Computed values

ZrCoNi6 (P4/mmm) by vdW-DF-C09 (remark: doubtful: it includes the strain energy of another functional's geometry) => formation enthalpy -0.16 eV atom⁻¹
CaMg2Pt intermetallic (Cmcm) by SevenNet-l3i5 (machine-learned potential) => formation enthalpy -0.65 eV atom⁻¹
ordered VMoSe0.5Te3.5 (P3m1) by rev-vdW-DF2 => formation enthalpy -0.32 eV atom⁻¹
InSeBr (P63mc) by r2SCAN+D3(BJ) => formation enthalpy -0.93 eV atom⁻¹